First-principles data

Calculations on BaCa2Al [P4/mmm] (lattice fixed to that of BaCa2Mg) with vdW-DF-cx yield an avg. Fermi velocity v_F of 3.069 10⁵ m/s.
Calculations on YGa [Cmcm] with r2SCAN (remark: doubtful) yield an avg. Fermi velocity v_F of 2.857 10⁵ m/s.
With HSE06, we obtain for MgScIrPt [F-43m] an avg. Fermi velocity v_F of 4.831 10⁵ m/s.
Calculations on anti-CdI2-type tantalum hemicarbide (+1.6% (11-20) biaxial strain) with PBEsol (remark: doubtful) yield an avg. Fermi velocity v_F of 3.863 10⁵ m/s.
Calculations on AuSnBi [F-43m] with HSE06 yield an avg. Fermi velocity v_F of 7.936 10⁵ m/s, a G_VRH of 5.82 GPa, a Young's modulus E in the Hill approximation of 17.00 GPa, a stiffness matrix element C11 of 98.42 GPa, a stiffness matrix element C12 of 56.23 GPa and a stiffness matrix element C44 of 1.46 GPa.
With BEEF-vdW, we obtain for BaRhZn2 [R-3m] (remark: doubtful) an avg. Fermi velocity v_F of 3.995 10⁵ m/s.
Calculations on ScIn2Al [P4/mmm] (on the lattice of YIn2Al) with r2SCAN (remark: doubtful) yield an avg. Fermi velocity v_F of 5.983 10⁵ m/s.
Calculations on Ti2S [P-3m1] (lattice fixed to that of Zr2S) with optB88-vdW (remark: doubtful) yield an avg. Fermi velocity v_F of 1.870 10⁵ m/s.
Calculations on Hf2VAu [P4/mmm] with WC yield an avg. Fermi velocity v_F of 3.172 10⁵ m/s.
Calculations on ZrSe [P4/nmm] with PBEsol (remark: doubtful) yield an avg. Fermi velocity v_F of 3.142 10⁵ m/s.
With rev-vdW-DF2, we obtain for YZrLi2 [Fm-3m] (on the lattice of YZrZn2) (remark: doubtful) an avg. Fermi velocity v_F of 2.342 10⁵ m/s.
With HISS+SOC, we obtain for AuInSb2 [P4mm] (remark: doubtful) an avg. Fermi velocity v_F of 10.20 10⁵ m/s.
Calculations on BiSbAs2 [R3m] with optPBE-vdW (remark: doubtful) yield an avg. Fermi velocity v_F of 4.761 10⁵ m/s.
Calculations on CaSn2Sb [P4/mmm] with PBEsol+D3(BJ) (remark: doubtful) yield an avg. Fermi velocity v_F of 6.879 10⁵ m/s.
Calculations on Sr2IrZn [R3m] with PBEsol (remark: doubtful) yield an avg. Fermi velocity v_F of 3.937 10⁵ m/s.
Calculations on Sn2AsTe [R-3m] with HISS (remark: doubtful) yield an avg. Fermi velocity v_F of 8.221 10⁵ m/s.
Calculations on ScAgSn2 [P4/mmm] with rMS-RPBEl (remark: doubtful) yield an avg. Fermi velocity v_F of 5.894 10⁵ m/s.
With PBEsol, we obtain for CaCd2In [Fm-3m] (remark: doubtful) an avg. Fermi velocity v_F of 10.55 10⁵ m/s.
Calculations on TaPt [Pmma] with optB86b-vdW yield an avg. Fermi velocity v_F of 3.873 10⁵ m/s.
Calculations on Ca3Ag [P-6m2] with r2SCAN (remark: doubtful) yield an avg. Fermi velocity v_F of 3.790 10⁵ m/s.
Calculations on Hf2RhNi [P4/mmm] with PBEsol (remark: doubtful) yield an avg. Fermi velocity v_F of 4.065 10⁵ m/s.
Calculations on MgZr3 [Pmm2] with r2SCAN yield an avg. Fermi velocity v_F of 1.982 10⁵ m/s, a direction-averaged ω_p of 2.432 eV and an orientation-averaged ρλ product of 21.50 10⁻¹⁶ Ω m².
With WC, we obtain for IrAl3 [P-3m1] (remark: doubtful) an avg. Fermi velocity v_F of 5.608 10⁵ m/s.
Calculations on Sr2PdZn [R3m] with LDA (remark: doubtful) yield an avg. Fermi velocity v_F of 5.418 10⁵ m/s.
With optB88-vdW, we obtain for SrCuAg [P-6m2] (remark: doubtful) an avg. Fermi velocity v_F of 6.843 10⁵ m/s.
With PBEsol, we obtain for LuLaC2 [R-3m] (remark: doubtful) an avg. Fermi velocity v_F of 2.827 10⁵ m/s.
With r2SCAN+rVV10, we obtain for NiPt3 [Pmmm] (on the lattice of NiCu3) (remark: doubtful) an avg. Fermi velocity v_F of 3.752 10⁵ m/s.
Calculations on NbAg [P4/nmm] with r2SCAN (remark: doubtful) yield an avg. Fermi velocity v_F of 5.257 10⁵ m/s.
With LDA, we obtain for YRhC2 [Amm2] (-2% uniaxial strain parallel to [010]) (remark: doubtful) an avg. Fermi velocity v_F of 3.483 10⁵ m/s.
Calculations on TlAu2Sb [Pm] with rMS-RPBEl (remark: doubtful) yield an avg. Fermi velocity v_F of 8.805 10⁵ m/s.
Calculations on Y2InAl [Amm2] (on the lattice of Y2InSn) with HSE06 (remark: doubtful) yield an avg. Fermi velocity v_F of 3.120 10⁵ m/s.
With r2SCAN, we obtain for TaHfMoRh [P4mm] (lattice fixed to that of TaNbMoRh) (remark: doubtful) an avg. Fermi velocity v_F of 3.397 10⁵ m/s.